## Sc2Ni4GaSi3 in P-4m2
r2SCAN results
Ga 4p PDOS per atom integrated over occupied states: 2.5
band center ε_4p − EF of occupied Ga states: -4.08 eV
Si 3p PDOS per atom integrated over occupied states: 3.1
band center ε_3p − EF of occupied Si states: -3.76 eV

## Ta3Mo13 in Amm2
r2SCAN results
reflectivity at 450 nm: 59 %
reflectivity at 550 nm: 59 %
reflectivity at 633 nm: 60 %
reflectivity at 650 nm: 61 %

## Hf2Te3 in R-3
r²SCAN+rVV10 results
bulk modulus K: 62 GPa

## Ca2RhCu3Ga4 in P-4m2
r2SCAN results
average volume of calcium atoms by Bader partitioning: 13.6 Å3
average volume of rhodium atoms by Bader partitioning: 21.8 Å3
average volume of copper atoms by Bader partitioning: 17.4 Å3
average volume of gallium atoms by Bader partitioning: 18.1 Å3

## Co4InS8 in F-43m
HSE06 results
calculated band-gap energy: 0.00 eV

## Na6CdI8 in Fm-3m
r²SCAN+rVV10 results
average volume of sodium atoms by Bader partitioning: 10.1 Å3
average volume of cadmium atoms by Bader partitioning: 19.1 Å3
average volume of iodine atoms by Bader partitioning: 53.5 Å3

## Fe2B2O5 in P-1
r²SCAN+U results
second-order elastic constant C44: 53.5 GPa
second-order elastic constant C55: 42.8 GPa
second-order elastic constant C66: 38.7 GPa
second-order elastic constant C14: -3.9 GPa
second-order elastic constant C15: 13.1 GPa
second-order elastic constant C16: -7.3 GPa

## CsMnAmSe3 in Cmcm
r²SCAN+rVV10 shifted to the HSE06 gap results
n∞: 2.46
electronic contribution to the dielectric constant: 6.05
refractive index at 589 nm: 2.20
optical anisotropy Δn in the long-wavelength limit: 0.588
589 nm birefringence: 0.827
photon energy hν at the 1 per micron onset of direct absorption: 1.52 eV

## Pu4Sb2AsN2 in C2/m
r2SCAN results
worst-axis ρ0λ: 498 ×10⁻¹⁶ Ω m²

## Mn2GaS4 in Fd-3m
r2SCAN results
μ_Mn: 4.10 μ_B
μ_Ga: 0.05 μ_B

## TiCoNiCu in Pmmm
r2SCAN results
second-order elastic constant C44: 124 GPa
second-order elastic constant C55: 129 GPa
second-order elastic constant C66: 133 GPa

## Ba8Rh2N in C2/m
r²SCAN+rVV10 results
ΔHf: -0.26 eV/atom

## PrCo4B4 in P4_2/n
r2SCAN results
Pr 5d PDOS per atom integrated over occupied states: 2.2
band center ε_5d − EF of occupied Pr states: -3.68 eV
Co 3d PDOS per atom integrated over occupied states: 7.8
band center ε_3d − EF of occupied Co states: -2.43 eV
B 2p PDOS per atom integrated over occupied states: 2.5
band center ε_2p − EF of occupied B states: -4.34 eV

## CaMg2Cu4 in I4/mmm
r2SCAN results
plasma energy ħω_p: 5.68 eV
rms band velocity at the Fermi level: 7.55 ×10⁵ m/s
ρλ: 12.6 ×10⁻¹⁶ Ω m²
plasma frequency along the direction where it is lowest: 5.28 eV
ħω_p (max): 5.86 eV
best-axis ρλ: 11.8 ×10⁻¹⁶ Ω m²

## SnP3 in R-3m
r2SCAN results
λ_dip (reflectance): 670 nm
dip reflectance: 36 %

## MnHfSnO6 in P4_2nm
r²SCAN+U results
Pugh's ductility index (B/G): 2.04
longitudinal wave speed cL: 7.07 km/s
shear wave velocity: 3.85 km/s
mean acoustic wave velocity: 4.29 km/s
Debye temperature TD: 570 K
minimal lattice thermal conductivity (k_min): 1.6 W/mK

## Pd2HfSb in P6_3/mmc
r2SCAN results
plasma energy ħω_p: 3.75 eV
rms band velocity at the Fermi level: 4.27 ×10⁵ m/s
ρλ: 16.7 ×10⁻¹⁶ Ω m²
plasma frequency along the direction where it is lowest: 2.18 eV
ħω_p (max): 4.32 eV
best-axis ρλ: 13.1 ×10⁻¹⁶ Ω m²

## MgBe2N2 in P-3m1
r²SCAN shifted to the HSE06 gap results
n∞: 2.03
electronic contribution to the dielectric constant: 4.14
refractive index at 589 nm: 2.06
optical anisotropy Δn in the long-wavelength limit: 0.068
589 nm birefringence: 0.074
Abbe coefficient: 52

## AcS in Fm-3m
r²SCAN+rVV10 results
λ_dip (reflectance): 400 nm
dip reflectance: 2 %

## Rb2ZrTeS2 in Cmcm
r²SCAN+rVV10 results
electron DOS mass mde: 1.4 m_e
effective density of states in the conduction band at 300 K: 4.3e+19 per cm³
E_CB2 − E_CB1: 0.68 eV
effective mass of holes: 0.95 m_e
hole density-of-states effective mass: 1.5 m_e
VB effective density of states at 300 K: 4.6e+19 per cm³

## Ca4RhIn in C2/c
r2SCAN results
density of electronic states at εF: 0.41 per eV per atom

## TlAgMg2S4 in I-42m
r²SCAN+SOC results
spin-splitting energy ΔE (VB): 0.00 meV
valence-band spin-splitting coefficient α: 0.11 eV Å
conduction-band spin splitting: 0.00 meV
spin-splitting coefficient αCB: 0.07 eV Å

## Sr4Sn4O11 in Pm
r2SCAN results
average volume of strontium atoms by Bader partitioning: 16.3 Å3
average volume of tin atoms by Bader partitioning: 12.4 Å3
average volume of oxygen atoms by Bader partitioning: 13.7 Å3

## Ti3Pd2Al3 in Immm
r2SCAN results
μ_Pd: 0.06 μ_B